DFT results

Compound & Space group & Method & Remark & Formation energy [eV per atom] \\
\hline
Ca$_2$Ir$_4$ZnGa$_3$ & P$\bar{4}$m2, #115 & PBEsol & - & -0.47 \\
LaV2O6 & C2/m & r2SCAN & - & -3.00 \\
Ti4MoCu3 & P4/mmm & r2SCAN & - & -0.10 \\
Hf$_5$ZrSe$_3$ & R3, #146 & LDA & - & -0.82 \\
SrPdZnAsSb & P4/nmm, #129 & MACE-MPA-0 (machine-learned potential) & - & -0.63 \\
Ga$_6$TeSe$_2$S$_3$ & P3m1, #156 & rev-vdW-DF2 & - & -0.57 \\
PbCdSn$_2$SeS$_3$ & Cm, #8 & PET-OMat-S (machine-learned potential) & - & -0.47 \\
Ti$_2$Se$_3$ & P2$_1$/m, #11 & PBEsol & - & -1.23 \\
ordered InP$_{0.75}$As$_{0.25}$ & R3m, #160 & PBEsol & - & -0.20 \\
C$_{22}$H$_{25}$Br$_2$NO$_2$S$_2$Si & P$\bar{1}$, #2 & MACE-MPA-0+D3(BJ) (machine-learned potential) & - & -0.23 \\
Nb$_2$CoNi$_2$Si$_4$ & P3m1, #156 & vdW-DF-cx & - & -0.23 \\
In2Pt & I4/mcm & AM05 & doubtful: it includes the strain energy of another functional's geometry & -0.40 \\